Calculated properties

- Ta2Se8I in I422, no. 97, r2SCAN structure: LAK (remark: without dispersion, so weakly bound layers or chains may lie too far apart) ⟨vF⟩ 5.61 ×10⁵ m/s
- B33 ZrNi in Cmcm, no. 63, r2SCAN structure, axes a < c < b: GGA-PBEsol (remark: the lattice has imaginary phonons at 295 K in one or more functionals) ⟨vF⟩ 4.03 ×10⁵ m/s
- LaZn5 in P6/mmm, no. 191, r2SCAN structure: r²SCAN ⟨vF⟩ 6.50 ×10⁵ m/s
- Sr2Rh5B4 in Fmmm, no. 69, r2SCAN structure, axes a < b < c: HSE ⟨vF⟩ 5.11 ×10⁵ m/s
- YRh3C in Pm-3m, no. 221, r2SCAN structure: LAK ⟨vF⟩ 5.71 ×10⁵ m/s
- ScNi2 in Fd-3m, no. 227, r2SCAN structure: HSE ⟨vF⟩ 4.95 ×10⁵ m/s
- TiS (titanium monosulfide) in P-6m2, no. 187, r2SCAN structure: GGA-PBEsol ⟨vF⟩ 2.79 ×10⁵ m/s
- LuOs2Si2 in I4/mmm, no. 139, r2SCAN structure: HSE ⟨vF⟩ 5.90 ×10⁵ m/s
- YPdPb in P-62m, no. 189, r2SCAN structure: GGA-PBEsol ⟨vF⟩ 4.88 ×10⁵ m/s
- Lu2Pt in Pnma, r2SCAN structure, axes b < a < c: GGA-PBEsol ⟨vF⟩ 2.67 ×10⁵ m/s
- AgMo6Te6 in C2/m, no. 12, r2SCAN structure, axes b < c < a: HSE (remark: without dispersion, so weakly bound layers or chains may lie too far apart) ⟨vF⟩ 2.65 ×10⁵ m/s
- Mo2As3 in C2/m, r2SCAN structure, axes b < c < a: r²SCAN+SOC ⟨vF⟩ 3.03 ×10⁵ m/s
- V2GaC in P63/mmc, r2SCAN structure: LAK ⟨vF⟩ 3.96 ×10⁵ m/s
- hexagonal ZrPt3, r2SCAN structure: r²SCAN ⟨vF⟩ 5.92 ×10⁵ m/s
- K6ZnBi5 in Pmmn, no. 59, r2SCAN structure, axes a < c < b: LAK (remark: without dispersion, so weakly bound layers or chains may lie too far apart; its Fermi surface is small, so slight doping could change this greatly) ⟨vF⟩ 3.61 ×10⁵ m/s
- AlB2 (aluminum diboride) in P6/mmm, no. 191, r2SCAN structure: LAK ⟨vF⟩ 16.1 ×10⁵ m/s
- Sc2Pd in Fd-3m, no. 227, r2SCAN structure: LAK (remark: it has a gap, or nearly one, in some functional, so may be no metal) ⟨vF⟩ 1.33 ×10⁵ m/s
- NiAs-type IrSb, r2SCAN structure: r²SCAN (remark: the lattice has imaginary phonons at 295 K in one or more functionals) ⟨vF⟩ 9.01 ×10⁵ m/s
- Ca2Cu2Ga in Immm, no. 71, r2SCAN structure, axes a < b < c: r²SCAN ⟨vF⟩ 6.70 ×10⁵ m/s
- Pt5ZnAs in P4/mmm, r2SCAN structure: HSE ⟨vF⟩ 6.81 ×10⁵ m/s
- SrAuIn in Pnma, r2SCAN structure, axes b < a < c: HSE ⟨vF⟩ 6.74 ×10⁵ m/s
- Pd2Sn in Pnma, no. 62, r2SCAN structure, axes b < a < c: HSE ⟨vF⟩ 8.52 ×10⁵ m/s
- Ca2Rh5B4 in Fmmm, no. 69, r2SCAN structure, axes a < b < c: r²SCAN+SOC ⟨vF⟩ 4.39 ×10⁵ m/s
- La2Ni5C3 in P4/mbm, no. 127, r2SCAN structure: HSE ⟨vF⟩ 3.14 ×10⁵ m/s
- HfNiSi in Pnma, no. 62, r2SCAN structure, axes b < a < c: GGA-PBEsol ⟨vF⟩ 2.59 ×10⁵ m/s
- LaPtGe in I41md, no. 109, r2SCAN structure: r²SCAN ⟨vF⟩ 4.18 ×10⁵ m/s
- Ag2BiO3 in Pnna, no. 52, r2SCAN structure, axes a < b < c: r²SCAN (remark: its Fermi surface is small, so slight doping could change this greatly) ⟨vF⟩ 3.33 ×10⁵ m/s
- A15 Mo3Ga in Pm-3n, r2SCAN structure: HSE ⟨vF⟩ 5.98 ×10⁵ m/s
- SrRu2Ge2 in I4/mmm, no. 139, r2SCAN structure: GGA-PBEsol ⟨vF⟩ 4.11 ×10⁵ m/s
- SrAg2Ge2 in I4/mmm, no. 139, r2SCAN structure: GGA-PBEsol ⟨vF⟩ 8.85 ×10⁵ m/s
- α-Rh2As, r2SCAN structure: HSE ⟨vF⟩ 9.97 ×10⁵ m/s
- La3Tl5 in Cmcm, r2SCAN structure, axes b < a < c: r²SCAN+SOC ⟨vF⟩ 2.73 ×10⁵ m/s